First-principles data

Within rVV10, Nb1 S4 V1 in P-6m2 is found to have a DOS within ~0.2 eV of E_F of 0.591 states/eV per atom and a maximum local spin moment of 0.813 Bohr magnetons.
Within GGA-PBEsol, Al2TaVO8 in Cm is found to have a softest optical mode frequency at q = 0 (negative if unstable) of -111.0 cm-1.